DFT results

[DFT-r2SCAN] La₂YRhO₆ (#148): calculated smallest direct band-gap energy Eg,dir = 2.44 eV
[r2SCAN+rVV10] In₂GePo (#122): bulk modulus B = 43 GPa
[r2SCAN+rVV10] Te₂S₃ (#1): theoretical density = 3.92 g cm⁻³, energy above the convex hull of competing phases = 20 meV per atom, E_coh = 2.83 eV/atom
[DFT-r2SCAN] V₃₃Cr₃B₁₆As₆ (#79): volume = 10.9 A^3/atom
[r2SCAN+rVV10] TlH₃Br₄ (#167), (01-15) surface plane: surface formation energy = 0.17 J/m2
[r2SCAN+U+rVV10] TiTaF₇ (#4): formation energy = -3.44 eV/atom
[DFT-r2SCAN] NbFe₂B₄ (#71): μ_0M (r2SCAN) = 0.00 T
[r2SCAN+rVV10] MnTi₂Te₄ (#164) (remark: the magnetic order is undecided): maximum on-site magnetic moment = 4.23 Bohr magnetons, μ_0M_s = 0.20 T, absolute value of the spin polarization at EF = 98 %, ferromagnetic stabilization energy relative to the lowest competing magnetic order = -31.3 meV per magnetic atom
[DFT-r2SCAN] Be₃WN₄ (#186): volume = 8.9 A^3/atom
[r2SCAN+U] Sc₃WO₆ (#73): theoretical density = 5.71 g cm⁻³
[DFT-r2SCAN] LaCoC (P21/c) (remark: not an altermagnet): current spin polarization along the optimal direction = 0.00 %, maximum altermagnetic splitting ΔE_max = 0.00 eV, avg. altermagnetic splitting ΔE_avg = 0.000 eV
[DFT-r2SCAN] Ti₃RuGa₂Ge₃ (#193): magnetic moment = 0.00 μ_B/atom